formula & system & functional & remark & log10 of the ratio of the uptake rate on Cu(111) to that on SiOCH at 150 °C & log10 of the ratio of the uptake rate on Cu(111) to that on SiOCH at 250 °C \\
\hline
uncovered Cu(111) compared with a SiOCH surrogate, methylated amorphous SiO₂ carrying 2.8 Si-bound CH₃ and 1.4 OH per nm² & initial uptake of bis(cyclopentadienyl)ruthenium after the inhibitor butanethiol (100 Pa; a full layer wherever it stays), precursor partial pressure 10 Pa & transition-state theory on optB88-vdW//r2SCAN+rVV10 (no better than guessing on published processes) & r2SCAN+rVV10 missed its lab check on sticking probabilities; first steps on ideal surfaces, not a film's selectivity; one patch of a glass that a learned potential made; the slab may have a lower form; this approach missed its lab check on selectivity; uptake on Cu(111) is rough; uptake on SiOCH may be too low & -28.1 & -23.5 \\